First-principles data

A surface In atom (bonded to 4 O, and to I of the adsorbate; 1.1 Å below the adsorbate-free surface's top heavy atom) beside intact adsorbed SiH2I2 on pristine surface of amorphous InGaZnO4 (adsorption density 0.86 nm⁻²) was studied in HSE06 ΔSCF on r2SCAN+rVV10 geometries (remark: its lab check passed, but had no case like this; one small patch, and a learned potential made the glass; at best metastable, as a reacted form is lower), where its core-level In 3d5/2 binding-energy shift (relative to the substrate's own line) equals -0.43 eV.